Task: estimate the r2SCAN+rVV10//rev-vdW-DF2 result for the Si<sub>2</sub>Cl<sub>6</sub>* → 2SiCl<sub>3</sub>* step on Si-terminated NbSi<sub>2</sub>(10-12) + 5.2 I/nm² (periodic surface cell of 1.53 square nanometres) (remark: the same calculation in rev-vdW-DF2 missed its lab check on clean surfaces' barriers; only an estimate, as no saddle converged).
Answer: activation energy (E<sub>a</sub>) relative to the adsorbed reactant state 1.74 eV and transition-state energy referenced to the vapor-phase reactant 1.13 eV